DFT results

Q: What does PBEsol give for anatase-type TiO2 containing 1 oxygen vacancy and 2 Ti-site Y for every 8 formula units (lowest arrangement found, stress-free) (remark: the same calculation in r2SCAN+rVV10 missed its lab check; the anatase cell is probably only metastable; the anatase cell is partly reconstructed; these methods wrongly put other TiO2 phases below rutile)?
A: The energy with the rutile phase taken as zero is -87.1 meV per formula unit.

Task: estimate the r²SCAN+rVV10 result for brookite TiO2 with 2 Mg for Ti and 2 O vacancies in 8 formula units (lowest arrangement found, stress-free) (remark: this method missed its lab check; the rutile cell is probably only metastable; the brookite cell is partly reconstructed; these methods wrongly put other TiO2 phases below rutile; the brookite cell's phonons weren't tested).
Answer: energy with the rutile phase taken as zero -120.9 meV per formula unit

Q: What does HSE06 on r²SCAN+rVV10 geometries give for TiO2 (α-PbO2 prototype, 8 f.u.) with 1 Ga-for-Ti and 1 V-for-Ti substitutions (lowest arrangement found, stress-free) (remark: the same calculation in r2SCAN+rVV10 missed its lab check; these methods wrongly put other TiO2 phases below rutile; the α-PbO2-type cell's phonons weren't tested)?
A: The energy with the rutile phase taken as zero is -9.5 meV per formula unit.

Task: estimate the r²SCAN+rVV10 result for α-PbO2-like TiO2 with Ce occupying 1 of the Ti sites in 8 formula units (stress-free) (remark: this method missed its lab check; the α-PbO2-type cell is partly reconstructed; these methods wrongly put other TiO2 phases below rutile; the α-PbO2-type cell's phonons weren't tested).
Answer: energy with the rutile phase taken as zero -76.5 meV per formula unit